Simulation summary

SevenNet-l3i5 (machine-learned potential) predicts that neutral F in an interstitial position in NaO (Cmce) (32-atom simulation cell, O-rich chemical potentials) has an E_form of -3.1 eV.

DFT (PBEsol) gives Y₃GeTe₂ (0 1 0) (C2/m) (6.3 Å thick layer) a WF of 3.5 eV.

PBE0 gives Ca₆Si₂O (P2₁/c) a calculated widest gap in the density of states around EF of 1.441 eV and a calculated E_LUMO − E_HOMO of 1.441 eV.

DFT (r2SCAN) gives neutral antisite Sn on the Ag sublattice in MgAg₂Sn (P4/mmm) (supercell size: 32 atoms) a DOS near EF (about ±0.4 eV) of 0.305 states/eV per atom.